Au₂Cu(001) surface (I4/mmm), film thickness 11.4 Å; LDA (remark: doubtful: it includes the strain energy of another functional's geometry); specific surface energy 1.17 J/m²